Relaxed structures from a DFT study of the aqueous oxidation of the Ge-Ge bond of GeH2(OH)-GeH3 (a cluster model of germanium) by peracetic acid with HF; 3 further explicit waters, its parts already together, multistep oxidation

They can include metastable forms and fragments. Learned potentials proposed many of the starting structures.

The reactants' complex (2 C, 1 F, 2 Ge, 17 H and 7 O atoms, singlet), relaxed in B3LYP-D4 in a continuum of water:
29
pbc="F F F"
O 1.311 1.357 -1.12
Ge 0.558 2.325 -2.568
Ge -1.767 1.637 -2.801
O 2.662 -2.112 0.569
O 1.563 -2.438 1.425
C 1.214 -1.435 2.263
C 0.044 -1.835 3.108
O 1.78 -0.361 2.288
F 1.395 -1.065 -1.342
O -1.022 -1.77 -0.477
O 0.246 1.761 1.156
O -2.055 0.378 0.844
H 1.351 0.314 -1.236
H 0.807 3.768 -2.109
H 1.502 1.909 -3.705
H -2.298 2.179 -4.14
H -1.839 0.102 -2.789
H -2.595 2.216 -1.642
H 2.186 -1.694 -0.23
H -0.236 -2.885 2.958
H 0.294 -1.651 4.163
H -0.801 -1.183 2.837
H 0.879 1.547 -0.197
H -0.128 -1.521 -0.821
H -0.844 -2.457 0.184
H 0.771 1.18 1.74
H -0.633 1.298 1.078
H -2.632 0.845 0.221
H -1.715 -0.408 0.343

The products' complex (2 C, 1 F, 2 Ge, 17 H and 7 O atoms, singlet), relaxed in B3LYP-D4 in a continuum of water:
29
pbc="F F F"
O -0.921 0.118 -2.249
Ge -1.443 -1.542 -1.741
Ge -1.999 -1.165 1.45
O -1.025 -1.714 0.004
O 0.734 1.489 0.214
C -0.328 2.09 0.373
C -0.604 3.01 1.525
O -1.337 1.959 -0.467
F 2.74 -1.878 -1.506
O 1.554 -2.108 0.528
O 1.675 0.105 -2.988
O 2.167 0.046 2.034
H 0.04 0.136 -2.518
H -0.6 -2.576 -2.486
H -2.964 -1.56 -1.892
H -3.284 -0.521 0.909
H -2.275 -2.437 2.267
H -1.106 -0.172 2.204
H -1.135 1.259 -1.181
H -1.405 2.575 2.143
H -0.967 3.98 1.151
H 0.298 3.149 2.132
H 1.8 -1.352 1.13
H 2.2 -1.979 -0.577
H 0.581 -1.981 0.332
H 2.111 0.931 -2.728
H 2.109 -0.594 -2.446
H 1.663 0.696 1.49
H 1.719 0.035 2.894

An intermediate (2 C, 1 F, 2 Ge, 17 H and 7 O atoms, singlet), relaxed in B3LYP-D4 in a continuum of water:
29
pbc="F F F"
O -0.765 0.205 -3.085
Ge -0.57 -0.569 -0.874
Ge 1.617 0.485 -0.685
O -0.738 -1.232 0.998
O 0.393 -2.066 1.295
C 0.065 -3.364 1.481
C 1.286 -4.17 1.815
O -1.067 -3.79 1.39
F -1.711 2.627 1.654
O -0.99 2.867 -2.941
O -0.319 3.721 -0.437
O -0.546 0.8 2.695
H 0.022 0.01 -3.617
H -1.859 0.24 -0.699
H -0.68 -1.945 -1.542
H 2.718 -0.583 -0.835
H 1.802 1.549 -1.78
H 1.748 1.146 0.7
H -0.838 1.201 -3.068
H 1.148 -4.604 2.817
H 2.2 -3.565 1.795
H 1.363 -4.996 1.093
H -1.206 1.846 2.098
H -1.897 3.167 -3.107
H -0.781 3.167 -2.019
H -0.804 3.309 0.309
H 0.614 3.512 -0.273
H 0.399 1.02 2.74
H -0.603 0.011 2.08

An intermediate (2 C, 1 F, 2 Ge, 17 H and 7 O atoms, singlet), relaxed in B3LYP-D4 in a continuum of water:
29
pbc="F F F"
O -0.043 -1.667 -1.443
Ge -1.307 -1.089 0.154
Ge 0.117 -2.046 1.876
O 0.42 2.285 2.436
O 0.348 2.592 1.04
C 1.158 1.832 0.283
C 1.046 2.2 -1.165
O 1.879 0.963 0.739
F -1.847 1.521 2.92
O -0.835 -0.424 -3.695
O -2.748 -0.409 1.656
O 2.524 -1.029 -1.066
H 2.975 -1.752 -0.603
H -2.431 -1.923 -0.466
H -1.242 0.378 -0.265
H 1.406 -2.627 1.272
H -0.677 -3.171 2.568
H 0.461 -0.966 2.913
H -0.31 -1.216 -2.291
H 0.354 3.035 -1.326
H 2.048 2.459 -1.537
H 0.695 1.314 -1.715
H -0.555 1.957 2.628
H -1.304 0.395 -3.47
H -0.089 -0.134 -4.243
H -2.382 0.377 2.21
H -3.013 -1.095 2.289
H 0.925 -1.446 -1.305
H 2.429 -0.315 -0.394
